Calculated properties

Within DFT-r2SCAN, tetragonal AuRh2Zr [P4/mmm] is found to have a shortest Rh–Au bond length of 2.80 angstrom and a shortest Zr–Rh bond length of 2.80 angstrom.
Within r2SCAN+rVV10, trigonal Cl8CuGa2K [P-3] is found to have a n(K 3p) per atom summed over filled states of 6.0, a barycentre of the filled part of the K 3p band referenced to the valence band edge E_v of -14.05 eV, a n(Cu 3d) per atom summed over filled states of 9.9, a barycentre of the filled part of the Cu 3d band referenced to the valence band edge E_v of -0.48 eV, a n(Ga 4s) per atom summed over filled states of 0.8 and a barycentre of the filled part of the Ga 4s band referenced to the valence band edge E_v of -9.18 eV.
Within r2SCAN+rVV10, monoclinic BiFrO2 [C2/c] is found to have an electron DOS effective mass of 2.6 m₀, a conduction band effective density of states N_c at 300 K of 1e+20 cm⁻³, an E_CB2 − E_CB1 of 0.67 eV, a hole effective mass m_h* of 3.2 m₀, a valence-band density-of-states effective mass of 5.2 m₀ and a N_v at 300 K of 3e+20 cm⁻³.
RuRhPd [P4/nmm] was studied in DFT-r2SCAN, where its mean Bader basin volume V_Bader of Ru equals 13.4 Å³, its mean Bader basin volume V_Bader of Rh equals 14.0 Å³ and its mean Bader basin volume V_Bader of Pd equals 14.7 Å³.